[r²SCAN] Sr3GaTi2O9 (P-3m1): color coordinate L* = 41, CIE a* = -1, CIELAB yellow-blue coordinate b* = -7, C* = 7
[r²SCAN] Ti2Pt4Zn3 (C2/m): color coordinate L* = 78, CIE a* = -1, CIELAB yellow-blue coordinate b* = 2, C* = 3
[r²SCAN] BaMg3Al (P21/m): color coordinate L* = 85, CIE a* = 0.00, CIELAB yellow-blue coordinate b* = -2, C* = 2
[r²SCAN+rVV10] SrGeP (P4/nmm): color coordinate L* = 69, CIE a* = -9, CIELAB yellow-blue coordinate b* = 7, C* = 12
[r²SCAN] Sc5CP2 (Pbam): color coordinate L* = 62, CIE a* = 9, CIELAB yellow-blue coordinate b* = -10, C* = 13
[r²SCAN] YScAs (I4/mmm): color coordinate L* = 64, CIE a* = 7, CIELAB yellow-blue coordinate b* = -1, C* = 7
[r²SCAN] Ca2Pt8P (Amm2): color coordinate L* = 82, CIE a* = 0.00, CIELAB yellow-blue coordinate b* = 4, C* = 4
[r²SCAN] Hf2ZrNi9 (P4/mmm): color coordinate L* = 84, CIE a* = -4, CIELAB yellow-blue coordinate b* = 4, C* = 6
[r²SCAN] LaMgRh (Pnma): color coordinate L* = 78, CIE a* = -1, CIELAB yellow-blue coordinate b* = -1, C* = 1
[r²SCAN] PrRhGe3 (I4mm): color coordinate L* = 79, CIE a* = 3, CIELAB yellow-blue coordinate b* = 2, C* = 4
[r²SCAN] Ta2Pd (P4/nmm): color coordinate L* = 79, CIE a* = 0.00, CIELAB yellow-blue coordinate b* = 1, C* = 1
[r²SCAN+rVV10] Cs2MgInSb2 (Ibam): color coordinate L* = 66, CIE a* = 6, CIELAB yellow-blue coordinate b* = 4, C* = 8